First-principles data

| Formula | Symmetry | Case | Method | Remark | Length of the most stretched Ti–Ti bond at 17.5% shear strain [Å] | Length of the most stretched Ti–Ti bond at 21% shear strain [Å] | Length of the most stretched Ti–Ti bond at 24.5% shear strain [Å] | Length of the most stretched Ti–Ti bond at 28% shear strain [Å] | Length of the most stretched Ti–Ti bond at 29.8% shear strain [Å] |
|---|---|---|---|---|---|---|---|---|---|
| hexagonal Si₃Ti₅ | No. 193 | Mn5Si3-type structure, in shear on (01-10) along [2-1-10], other stresses relaxed | r²SCAN | run without spin, though a magnetic state lies lower at the highest stress | 3.488 | 3.563 | 3.635 | 3.689 | 3.691 |